| Crystal | Space group | System | Functional | Remark | Calculated band gap [eV] |
|---|---|---|---|---|---|
| C₉H₅N | P-1 | at 1 GPa | RS-DDH | - | 4.95 |
| O₃SnZr | P4mm | under uniaxial strain of +1% in the [110] direction, other dimensions fixed | DFT (LDA) | - | 1.33 |
| Ge7C | Pmm2 | - | MS0 | doubtful: the cell isn't fully relaxed | 0.00 |
| CH₂ClI | Pna2₁ | at 4 GPa | DD-RSH-CAM | - | 4.99 |
| Cu₄GeSe₆SiTe₂Zn₂ | Pm | +3.6% shear, axes [010] and [100] | hybrid DFT (HSE06) | - | 0.88 |
| At₂GeSc₂ | R-3m | -2% biaxial strain parallel to (0001) | HSE06+D3(BJ) | doubtful | 0.26 |
| PSc₅Se₄ | I4/m | +1.6% [100] uniaxial strain | hybrid DFT (HSE06) | - | 0.00 |
| C₅H₃I₂N | Fmm2 | at 2 GPa | HSE06+D3 | - | 3.75 |
| B₂NSb | P3m1 | - | DFT (r2SCAN) | - | 0.00 |
| Ge₇Pb₃Sn₆ | Pm | - | TPSS | - | 0.00 |
| CuInCr4Se8 | F-43m | spins up-up-down-down | HSE12s | - | 1.07 |
| AlAs₂Cu₂Hf₂Si | P-4m2 | - | HISS | - | 0.00 |
| Al₂As₂In₃Sb₃ | Cm | -1% biaxial strain parallel to (001) | DFT (r2SCAN) | - | 0.52 |
| CoPd₅ | Cmmm | - | DFT-PBEsol | - | 0.00 |
| Au₄Pd₃Sc₂ | C2/m | - | DFT-PBEsol | - | 0.00 |
| C₅FeO₅ | C2/c | at 1.5 GPa | revTPSS | - | 3.63 |
| Ag₂CuFeO₈P₂ | P-4 | constrained to the Ag₂FeCuAs₂O₈ lattice | hybrid DFT (HSE06) | doubtful: it relaxed to a cell whose proportions differ from the given one's by over 8% | 1.52 |
| CCoHo | P4₂/mmc | - | PBEsol+DMFT | 4f levels left out | 0.00 |
| AlGa₇Se₇Te | P3m1 | at 2 GPa | TASK | - | 1.48 |
| LaMnNP | P4/nmm | +3% equibiaxial strain in (001), other strain components zero | hybrid DFT (HSE06) | - | 0.00 |
| NiCr2SnO6 | R3 | - | DFT (r2SCAN) | - | 2.23 |
| Ba₂Mg₆PbSi₂ | Cm | constrained to the Ba₂Mg₆Si₂Ge lattice | DFT-PBEsol | - | 0.00 |
| BiCu₂SbSr₂ | P-4m2 | - | hybrid DFT (HSE06) | - | 0.32 |
| In2AlGa3Se6 | P-1 | P-1 order with 20% unlike pairs | M06-2X | - | 3.75 |